Calculated properties

When the Σ5 (310)[001] symmetric tilt coincidence-site-lattice boundary in CsCl-type IrAl with Mo occupying the Al site (solute swapped for an Al atom 2.0 Å from the plane of the boundary, one per 0.85 nm² of boundary area) is calculated with r2SCAN (remark: not checked against measurements), the solute segregation energy, referenced to a substitutional site in bulk IrAl (negative values favour segregation) is -1.21 eV.